DFT results

| Crystal | Symmetry | Functional | Result |
|---|---|---|---|
| Ce3TlRb3Se8 | R-3m | r²SCAN+rVV10 | density of states at the Fermi level with spin-orbit coupling 1.09 per eV per atom |
| TaTiS3 | P2_1/m | r²SCAN | density of states at the Fermi level with spin-orbit coupling 0.42 per eV per atom; E_coh with spin-orbit coupling 5.57 eV atom⁻¹ |
| PuPb2 | I41/amd | r²SCAN | density of states at the Fermi level with spin-orbit coupling 1.13 per eV per atom |
| Sn3Zn3Ba | R-3m | r²SCAN | density of states at the Fermi level with spin-orbit coupling 0.36 per eV per atom |
| Mo5Ta6Si | Immm | r²SCAN | density of states at the Fermi level with spin-orbit coupling 0.50 per eV per atom |
| ZnPd5Ta | P4/mmm | r²SCAN | density of states at the Fermi level with spin-orbit coupling 0.19 per eV per atom |
| Ba2Rh2Ir3B4 | Fmmm | r²SCAN | density of states at the Fermi level with spin-orbit coupling 0.34 per eV per atom |
| BiSn3Nb12 | Pmmm | r²SCAN | density of states at the Fermi level with spin-orbit coupling 1.30 per eV per atom |
| Sc3TiSb4 | Cmmm | r²SCAN | density of states at the Fermi level with spin-orbit coupling 0.27 per eV per atom |
| U2CeK2S6 | C2/m | r²SCAN+rVV10 | density of states at the Fermi level with spin-orbit coupling 0.23 per eV per atom |
| PtNi4V | P2_1/m | r²SCAN | density of states at the Fermi level with spin-orbit coupling 0.95 per eV per atom; E_coh with spin-orbit coupling 4.87 eV atom⁻¹ |
| RhTa4 | I4/m | r²SCAN | density of states at the Fermi level with spin-orbit coupling 0.63 per eV per atom; E_coh with spin-orbit coupling 7.31 eV atom⁻¹ |
| Pt2IrNi9 | P4/mmm | r²SCAN | density of states at the Fermi level with spin-orbit coupling 1.23 per eV per atom; E_coh with spin-orbit coupling 4.87 eV atom⁻¹ |
| Sn2CoSc6 | P-62m | r²SCAN | density of states at the Fermi level with spin-orbit coupling 0.77 per eV per atom |
| La3Sn5 | Cmcm | r²SCAN | density of states at the Fermi level with spin-orbit coupling 0.70 per eV per atom |
| Sn3Zr2Sc4C3 | C2/c | r²SCAN | density of states at the Fermi level with spin-orbit coupling 0.30 per eV per atom |
| PtNiTe2 | P3m1 | r²SCAN+rVV10 | density of states at the Fermi level with spin-orbit coupling 0.64 per eV per atom |
| HfZr2NbZn8 | R3m | r²SCAN | density of states at the Fermi level with spin-orbit coupling 0.41 per eV per atom; E_coh with spin-orbit coupling 3.25 eV atom⁻¹ |
| Li3Ce2ThSe6 | C2/m | r²SCAN | density of states at the Fermi level with spin-orbit coupling 0.57 per eV per atom |
| D03 Cu3Sb | - | r²SCAN | density of states at the Fermi level with spin-orbit coupling 0.25 per eV per atom |
| Sn3AlSr2 | Cm | r²SCAN | density of states at the Fermi level with spin-orbit coupling 0.44 per eV per atom |
| MnMoTa2 | Fm-3m | r²SCAN | density of states at the Fermi level with spin-orbit coupling 0.42 per eV per atom |
| Al9Pt3Sc2 | C2/c | r²SCAN | density of states at the Fermi level with spin-orbit coupling 0.27 per eV per atom; E_coh with spin-orbit coupling 4.85 eV atom⁻¹ |
| Au4Mg3Y | P4/mmm | r²SCAN | density of states at the Fermi level with spin-orbit coupling 0.40 per eV per atom |
| Ga4PtPd3Ca2 | P-4m2 | r²SCAN | density of states at the Fermi level with spin-orbit coupling 0.50 per eV per atom |
| AlGa2Au3 | Pmmn | r²SCAN | density of states at the Fermi level with spin-orbit coupling 0.28 per eV per atom |
| Zr2RhTe4 | C2/m | r²SCAN+rVV10 | density of states at the Fermi level with spin-orbit coupling 0.59 per eV per atom |
| CuNbHfSi2 | C2/m | r²SCAN | density of states at the Fermi level with spin-orbit coupling 0.16 per eV per atom; E_coh with spin-orbit coupling 5.76 eV atom⁻¹ |
| PtNdSi | I4_1md | r²SCAN | density of states at the Fermi level with spin-orbit coupling 0.64 per eV per atom |
| IrV9 | C2/m | r²SCAN | density of states at the Fermi level with spin-orbit coupling 1.16 per eV per atom; E_coh with spin-orbit coupling 5.06 eV atom⁻¹ |
| Al3Au6Ca2 | R-3c | r²SCAN | density of states at the Fermi level with spin-orbit coupling 0.35 per eV per atom |
| AuP3 | Pmmn | r²SCAN | density of states at the Fermi level with spin-orbit coupling 0.22 per eV per atom |